Computed values

r2SCAN meta-GGA run on CaGeN2 (I-42d) finished: volume = 13.1 Å³/atom
HSE06 hybrid DFT run on SrGa2S4 (Fddd) finished: volume = 23.8 Å³/atom